r²SCAN+rVV10 with HSE06 band edges gives rhombohedral silver indium oxide (01-12)/hexagonal boron nitride (0001) a valence offset (film less substrate) of 0.273 eV and a conduction offset (film less substrate) of -3.63 eV.